* Ba in Im-3m, at 3 GPa: PBEsol (remark: doubtful) DOS within ~0.2 eV of EF 1.114 states/eV per atom
* omega-Ti, ε_[1-100] = +0.5%, uniaxial: LDA DOS within ~0.2 eV of EF 0.982 states/eV per atom, mean Fermi speed 2.416 10⁵ m/s, ΔE vs. the undeformed cell 0.086 meV/atom, uniaxial stress (+ tensile, − compressive) 0.750 GPa
* TiHfCN in #123: r²SCAN DOS within ~0.2 eV of EF 0.275 states/eV per atom, mean Fermi speed 7.092 10⁵ m/s, Hill shear modulus 201.6 GPa, aggregate Young's modulus Y (VRH) 484.0 GPa, elastic constant C11 555.3 GPa, elastic constant C12 165.5 GPa
* Au in Fm-3m: r²SCAN DOS within ~0.2 eV of EF 0.271 states/eV per atom, mean Fermi speed 14.21 10⁵ m/s, intraband plasma frequency ωp (isotropic average) 9.138 eV, directionally averaged resistivity–mean free path product 8.517 10⁻¹⁶ Ω m² [expt.: plasma energy = 9.01 eV (unscreened Drude value)]
* TaP in #187: LDA DOS within ~0.2 eV of EF 0.156 states/eV per atom, mean Fermi speed 3.691 10⁵ m/s
* Hf2ZrNbN4 in #119: r²SCAN DOS within ~0.2 eV of EF 0.371 states/eV per atom, Hill shear modulus 157.3 GPa, aggregate Young's modulus Y (VRH) 398.3 GPa, elastic constant C11 612.5 GPa, elastic constant C12 119.9 GPa, elastic constant C13 118.5 GPa
* HfNbB2 in #166: PBE DOS within ~0.2 eV of EF 0.383 states/eV per atom, mean Fermi speed 6.299 10⁵ m/s
* LaCuSi in #194: PBEsol (remark: doubtful) DOS within ~0.2 eV of EF 0.473 states/eV per atom, ρ0 × λ (∥ c) 67.92 10⁻¹⁶ Ω m²
* LaAgPb2 in #129: PBEsol DOS within ~0.2 eV of EF 0.536 states/eV per atom, Hill shear modulus 25.94 GPa, aggregate Young's modulus Y (VRH) 67.88 GPa, elastic constant C11 95.76 GPa, elastic constant C12 46.45 GPa, elastic constant C13 42.76 GPa
* D022 VAl3, ε_[110] = -0.8%, uniaxial: PBE (remark: doubtful) DOS within ~0.2 eV of EF 0.196 states/eV per atom
* L12 TiPd3 in Pm-3m: PBEsol (remark: doubtful) DOS within ~0.2 eV of EF 0.323 states/eV per atom
* CaCu5 in P6/mmm: PBEsol DOS within ~0.2 eV of EF 0.433 states/eV per atom, Hill shear modulus 46.07 GPa, aggregate Young's modulus Y (VRH) 120.7 GPa, elastic constant C11 150.8 GPa, elastic constant C12 72.43 GPa, elastic constant C13 77.78 GPa